First-principles data

Ti2ZnSn (I4/mmm) by r2SCAN meta-GGA -> Ti-site V$_{zz}$ 3.46 ×10²¹ V/m², titanium electric field gradient (EFG) asymmetry parameter 0.00, absolute value of the nuclear quadrupole coupling constant of titanium 20.7 MHz, highest ν$_{NQR}$(Ti) 4.43 MHz, Zn-site V$_{zz}$ -6.56 ×10²¹ V/m², zinc electric field gradient (EFG) asymmetry parameter 0.00
TlSmGeS4 (P21/m) by r2SCAN+rVV10 -> Tl-site V$_{zz}$ 5.79 ×10²¹ V/m², thallium electric field gradient (EFG) asymmetry parameter 0.03, Ge-site V$_{zz}$ -2.94 ×10²¹ V/m², germanium electric field gradient (EFG) asymmetry parameter 0.07, absolute value of the nuclear quadrupole coupling constant of germanium 13.9 MHz, highest ν$_{NQR}$(Ge) 2.32 MHz
NbZnGa2 (I-4m2) by r2SCAN meta-GGA -> Nb-site V$_{zz}$ -3.74 ×10²¹ V/m², niobium electric field gradient (EFG) asymmetry parameter 0.00, absolute value of the nuclear quadrupole coupling constant of niobium 28.9 MHz, highest ν$_{NQR}$(Nb) 4.82 MHz, Zn-site V$_{zz}$ -3.09 ×10²¹ V/m², zinc electric field gradient (EFG) asymmetry parameter 0.00
hexagonal Zr$_{3}$Pd$_{2}$PtZn$_{3}$ (P$\bar{6}$2m, #189) by r2SCAN meta-GGA -> Zr-site V$_{zz}$ -2.19 ×10²¹ V/m², zirconium electric field gradient (EFG) asymmetry parameter 0.94, absolute value of the nuclear quadrupole coupling constant of zirconium 9.31 MHz, highest ν$_{NQR}$(Zr) 2.49 MHz, Pd-site V$_{zz}$ 13.0 ×10²¹ V/m², palladium electric field gradient (EFG) asymmetry parameter 0.00